When CsTlOs4O12 in I-4m2 is calculated with SevenNet-0 (machine-learned potential) (remark: doubtful), the lowest Γ-point phonon frequency excluding acoustic modes (imaginary reported as negative) is -37.09 cm-1.

When CuZnAlBi2 in Pmmm is calculated with PBE+D3(BJ), the D(E_F) is 0.486 states/eV per atom.

When indium(I) bromide in Cmcm (+2% uniaxial strain along [100], other dimensions held) is calculated with DFT-LDA (remark: without LO-TO splitting), the highest Γ-point phonon frequency is 109 cm-1.

We ran DFT-LDA on TaMoCo4Ni2 in Amm2 (+1.6% biaxial strain in the (010) plane) and found that its net magnetic moment μ is 0.07 Bohr magnetons per atom.